1. CsK<sub>11</sub>Ga<sub>12</sub>H<sub>12</sub> (P1, No. 1), large pair separation: HSE06 (remark: doubtful: it includes the strain energy of another functional's geometry) defect–defect interaction energy (negative if attractive) 0.165 eV
2. Hf<sub>4</sub>PtAu<sub>7</sub>Al<sub>4</sub> (Imm2, No. 44), closely spaced impurity pair: HSE06 (remark: doubtful: it includes the strain energy of another functional's geometry) defect–defect interaction energy (negative if attractive) 0.136 eV
3. Ga<sub>2</sub>Al<sub>10</sub>SiAs<sub>5</sub>Sb<sub>6</sub> (Cm, No. 8), large pair separation: PET-OMat-S (machine-learned potential) (remark: doubtful: the cells may differ in a second way, such as a distortion that only some of them made, so their differences needn't come from the stated change) defect–defect interaction energy (negative if attractive) 0.217 eV
4. Gd<sub>2</sub>Nb<sub>2</sub>PO<sub>7</sub> (P1, No. 1), closely spaced impurity pair: r2SCAN (remark: doubtful: it includes the strain energy of another functional's geometry) defect–defect interaction energy (negative if attractive) -3.679 eV
5. Ba2ZnSi2SO6 (P1), close pair: SG4 (remark: doubtful: it includes the strain energy of another functional's geometry) defect–defect interaction energy (negative if attractive) 0.818 eV
6. Mg<sub>7</sub>BeC<sub>16</sub> (Immm, No. 71), middle pair: PBEsol defect–defect interaction energy (negative if attractive) -0.264 eV
7. Cu<sub>4</sub>Zn<sub>2</sub>Sn<sub>2</sub>SeS<sub>7</sub> (Cc, No. 9), large pair separation: MS0 (remark: doubtful: it includes the strain energy of another functional's geometry) defect–defect interaction energy (negative if attractive) -0.017 eV
8. Mg<sub>11</sub>MnB<sub>4</sub>N<sub>12</sub> (Amm2, No. 38), large pair separation: r2SCAN+rVV10 (remark: doubtful: the cell, or its vacuum, may be too small for this result) defect–defect interaction energy (negative if attractive) 0.053 eV
9. ScTi<sub>7</sub>In<sub>2</sub>C<sub>4</sub>P<sub>2</sub> (Cm, No. 8), closely spaced impurity pair: HISS (remark: doubtful: it includes the strain energy of another functional's geometry) defect–defect interaction energy (negative if attractive) 0.229 eV
10. Hf<sub>9</sub>Zr<sub>3</sub>N<sub>5</sub>F (P1, No. 1), large pair separation: HSE06 (remark: doubtful: it includes the strain energy of another functional's geometry) defect–defect interaction energy (negative if attractive) -0.057 eV
11. Hf<sub>2</sub>Nb<sub>16</sub>C<sub>15</sub> (P1, No. 1), closely spaced impurity pair: PBEsol (remark: doubtful: the reference from which the result counts may be unsound) defect–defect interaction energy (negative if attractive) 0.134 eV
12. Ta<sub>4</sub>CdRh<sub>11</sub> (Ama2, No. 40), large pair separation: WC (remark: doubtful: it includes the strain energy of another functional's geometry) defect–defect interaction energy (negative if attractive) 0.048 eV
13. Ag<sub>3</sub>CdBi<sub>8</sub>S<sub>15</sub> (P1, No. 1), middle pair: CHGNet 0.3.0 (machine-learned potential) defect–defect interaction energy (negative if attractive) 0.045 eV
14. Mg<sub>6</sub>W<sub>3</sub>O<sub>14</sub>N (Cm, No. 8), closely spaced impurity pair: r2SCAN+D3(BJ) (remark: doubtful: it includes the strain energy of another functional's geometry) defect–defect interaction energy (negative if attractive) -2.307 eV
15. Y3CuSnSeS6 (P63), far pair: AM05 (remark: doubtful: it includes the strain energy of another functional's geometry) defect–defect interaction energy (negative if attractive) -0.049 eV
16. Hf<sub>10</sub>MoGe<sub>5</sub> (Amm2, No. 38), large pair separation: HISS (remark: doubtful: it includes the strain energy of another functional's geometry) defect–defect interaction energy (negative if attractive) 0.462 eV
17. Mg<sub>2</sub>Ga<sub>10</sub>B<sub>3</sub>N<sub>3</sub>P<sub>12</sub> (Cm, No. 8), large pair separation: r2SCAN (remark: doubtful: the cells may differ in a second way, such as a distortion that only some of them made, so their differences needn't come from the stated change) defect–defect interaction energy (negative if attractive) 1.846 eV
18. Ta<sub>4</sub>PdIr<sub>11</sub> (Amm2, No. 38), closely spaced impurity pair: HSE12s (remark: doubtful: it includes the strain energy of another functional's geometry) defect–defect interaction energy (negative if attractive) -0.069 eV
19. Mg<sub>5</sub>PbGe<sub>6</sub>O<sub>18</sub> (P1, No. 1), middle pair: PET-OMat-S (machine-learned potential) defect–defect interaction energy (negative if attractive) -1.070 eV
20. Ba4BO7 (P1), far pair: optB86b-vdW (remark: doubtful: it includes the strain energy of another functional's geometry) defect–defect interaction energy (negative if attractive) -0.669 eV
21. Pd<sub>7</sub>SiAl<sub>8</sub> (I4/mmm, No. 139), closely spaced impurity pair: PBEsol (remark: doubtful) defect–defect interaction energy (negative if attractive) 0.407 eV
22. Ba<sub>7</sub>YAu<sub>2</sub>Ga<sub>2</sub> (Imma, No. 74), large pair separation: PBEsol (remark: doubtful) defect–defect interaction energy (negative if attractive) 0.162 eV
23. Ga8PGeAs5Sb (P1), close pair: SG4 (remark: doubtful: it includes the strain energy of another functional's geometry) defect–defect interaction energy (negative if attractive) 0.057 eV
24. Ag5SnP2Se8 (P1), middle pair: HSE06 (remark: doubtful: it includes the strain energy of another functional's geometry) defect–defect interaction energy (negative if attractive) -0.436 eV
25. Li<sub>6</sub>Nb<sub>2</sub>PO<sub>6</sub> (P1, No. 1), closely spaced impurity pair: SevenNet-l3i5 (machine-learned potential) defect–defect interaction energy (negative if attractive) 0.876 eV
26. Ca<sub>4</sub>Ta<sub>4</sub>SO<sub>13</sub> (Pmma, No. 51), large pair separation: vdW-DF3-opt2 (remark: doubtful: it includes the strain energy of another functional's geometry) defect–defect interaction energy (negative if attractive) 0.358 eV
27. B24C5As (Cm), middle pair: vdW-DF3-opt1 (remark: doubtful: it includes the strain energy of another functional's geometry) defect–defect interaction energy (negative if attractive) 0.347 eV
28. Fe<sub>8</sub>Al<sub>7</sub>Pt (Cmmm, No. 65), middle pair: EAM (force field) (remark: doubtful: the cells may differ in a second way, such as a distortion that only some of them made, so their differences needn't come from the stated change) defect–defect interaction energy (negative if attractive) -0.045 eV
29. Pt16Au2Ag9 (C2/m), far pair: HSE06 (remark: doubtful: it includes the strain energy of another functional's geometry) defect–defect interaction energy (negative if attractive) -0.005 eV
30. ReSi<sub>5</sub>N<sub>8</sub> (P1, No. 1), large pair separation: r2SCAN+rVV10 (remark: doubtful: the reference from which the result counts may be unsound) defect–defect interaction energy (negative if attractive) 0.335 eV
31. Ca4Ir4SO13 (C2), far pair: HSE06 (remark: doubtful: it includes the strain energy of another functional's geometry) defect–defect interaction energy (negative if attractive) 0.091 eV
32. Ca<sub>5</sub>H<sub>5</sub>BrCl<sub>9</sub> (P1, No. 1), large pair separation: HSE06 (remark: doubtful: it includes the strain energy of another functional's geometry) defect–defect interaction energy (negative if attractive) 0.000 eV